DFT results

| formula | symmetry | functional | largest spin moment on one atom [μB] |
|---|---|---|---|
| NaCoZr2Cl11 | C2/m | PBE+U | 2.616 |